Computed values

hexagonal Ta₅Al₃C (space group No. 193), temperature: 1600
functional: PET-MAD
spread in axial thermal expansivity (largest minus smallest) from 300 to 1600 K, by molecular dynamics with a foundation-model potential: 5.1 ×10⁻⁶ K⁻¹

Y4Co4Ga (space group C2/m), temperature: 1600
functional: PET-OMat
spread in axial thermal expansivity (largest minus smallest) from 300 to 1600 K, by molecular dynamics with a foundation-model potential: 12.1 ×10⁻⁶ K⁻¹